DFT results

r2SCAN+D3(BJ)-ATM gives a two-dimensional crystal of GaIn<sub>5</sub>Se<sub>3</sub>S<sub>3</sub> (Cm) (2L) a cleavage energy of 0.2 J m-2.
rVV10 gives bismuth at the vanadium position (Bi<sub>V</sub>) in V<sub>2</sub>TiHf<sub>2</sub>S<sub>10</sub> (P-3m1) (on 1 of 6 sublattice sites) a ΔE<sub>sub</sub> of 1.9 eV.
DFT-r2SCAN predicts that Pd<sub>14</sub>MnNb (P4/mmm) has a DOS within ~0.4 eV of E<sub>F</sub> of 0.929 states/eV per atom, a spin polarization P close to the Fermi level of -6.11 % and a largest local spin magnetic moment μ<sub>spin</sub> of 4.257 Bohr magnetons.
DFT-r2SCAN gives PbGe<sub>3</sub>STe<sub>3</sub> (Cm) (remark: doubtful: it relaxed to a cell whose proportions differ from the given one's by over 8%) a volume per atom of 28 Å³/atom.
DFT-r2SCAN gives double perovskite NbEuBa<sub>2</sub>O<sub>6</sub> (I4/m) (remark: doubtful: the run may have ended in a false, metastable or unconverged electronic or spin state) a DOS within ~0.4 eV of E<sub>F</sub> of 0.291 states/eV per atom and a largest local spin magnetic moment μ<sub>spin</sub> of 5.987 Bohr magnetons.
DFT-r2SCAN gives phosphorus at the nitrogen position (P<sub>N</sub>) (site 2 of 2) in wurtzite-derived MgGeN<sub>2</sub> (on 1 of 16 sublattice sites) a ΔE<sub>sub</sub> of 2.1 eV.
rMS-RPBEl gives a neutral native titanium interstitial (Ti<sub>i</sub>) in TiNaCs<sub>2</sub>F<sub>6</sub> (Fm-3m) (30-atom simulation cell) a DOS within ~0.4 eV of E<sub>F</sub> of 0.216 states/eV per atom, a spin polarization P close to the Fermi level of 59.68 %, a net magnetic moment of the simulation cell (spin only) of 3.233 Bohr magnetons and a largest local spin magnetic moment μ<sub>spin</sub> of 0.960 Bohr magnetons.
HSE12s predicts that a (0 0 1) slab of VTaSi (Pnma) (11.8 Å thick layer) has a work function of 4.3 eV.
r2SCAN+D3(BJ) gives W<sub>3</sub>SeS<sub>4</sub>Te (Cm) a volume per atom of 20 Å³/atom.
DFT-r2SCAN gives MgZnHfO4 (Cm) a ΔE<sub>f</sub> of -2.9 eV atom⁻¹.
WC predicts that lanthanum at the titanium position (La<sub>Ti</sub>) in B2 RuTi (Pm-3m) (x_La = 25%) has a DOS within ~0.4 eV of E<sub>F</sub> of 0.575 states/eV per atom.
r2SCAN+D4 gives a neutral Li vacancy in KNaLi2S2 (P4mm) (24-atom cell) a net magnetic moment of the simulation cell (spin only) of 1 Bohr magnetons and a largest local spin magnetic moment μ<sub>spin</sub> of 0.218 Bohr magnetons.
DFT-r2SCAN predicts that a (1 0 0) slab of AgRaLiAs<sub>2</sub> (I-4m2) (9.2 Å thick layer) has a DOS within ~0.2 eV of E<sub>F</sub> of 0.055 states/eV per atom.
DFT-HSE06 predicts that platinum at the germanium position (Pt<sub>Ge</sub>) in α-quartz GeO<sub>2</sub> (P3<sub>1</sub>21) (on 1 of 9 sublattice sites) has a c-axis lattice parameter of 5.887 Å, a ⟨d<sub>NN</sub>⟩ (dopant site, 4-fold coordination) of 1.915 Å and a relative change in volume per atom of 0.934 %.
HISS predicts that Ru2RhCo5 (P3m1) has a DOS within ~0.4 eV of E<sub>F</sub> of 0.351 states/eV per atom, a spin polarization P close to the Fermi level of -19.36 % and a largest local spin magnetic moment μ<sub>spin</sub> of 2.345 Bohr magnetons.
rVV10 predicts that U2S3OCl4 (R3m) (remark: doubtful: the cell and its end members may not have kept one structure) has a UO<sub>2</sub>Cl<sub>2</sub>–US<sub>2</sub>Cl<sub>2</sub> mixing energy (R-3m endmembers as reference) of 9.595 meV atom⁻¹.